Calculated properties

Mo₃Ti (Fm3̄m, #225) / r2SCAN / formation energy per atom -0.11 eV/atom